DFT results

At the r2SCAN+rVV10 level, Ba$_4$SiP$_4$ in P4$_2$/nmc shows a Ba-site V$_{zz}$ of 6.04 ×10²¹ V/m², an EFG asymmetry (Ba) of 0.94, a magnitude of the Ba quadrupole coupling constant of 34.5 MHz, a maximum barium nuclear quadrupole resonance (NQR) frequency of 19.6 MHz, a Si-site V$_{zz}$ of 0.24 ×10²¹ V/m² and an EFG asymmetry (Si) of 0.00.

According to DFT (r2SCAN), RbBe$_2$F$_5$ in C2 has a formation energy from the elements of -3.44 eV atom⁻¹.